We ran PBEsol + non-self-consistent spin-orbit coupling on rescaled r²SCAN geometries on a free-standing 3.11 nm thick (111) film of Ir (Fm-3m) (14 atomic layers) and found that its g(E$_F$), electronic density of states per atom at the Fermi level is 1.01 states/(eV atom).
We ran HSE06 on r²SCAN geometries on an In atom (bonded to 6 O; 2.38 Å from the defect) at an O vacancy holding two H (charge +2; as one H on metal and a hydroxyl; the missing O was bonded to 4 In; nearest metals In at 2.1 Å, In at 2.2 Å, In at 2.3 Å, In at 2.6 Å and In at 3.6 Å) in a-InGaO (In:Ga = 2:1) (remark: such values missed their lab check, which had only other elements; a learned potential made the glass; the sign means little, as η is near 1) and found that its QCC C_Q for In-115 is -134 MHz.